- UCr2Si2 (I4/mmm): r2SCAN meta-GGA per-atom electron population of the occupied Si(3p) states 2.9, normalized first moment of the occupied Si 3p projected density of states about E_F -3.10 eV
- Co2Ni (Pnma): r2SCAN meta-GGA per-atom electron population of the occupied Co(3d) states 7.7, normalized first moment of the occupied Co 3d projected density of states about E_F -2.97 eV, per-atom electron population of the occupied Ni(3d) states 8.8, normalized first moment of the occupied Ni 3d projected density of states about E_F -2.33 eV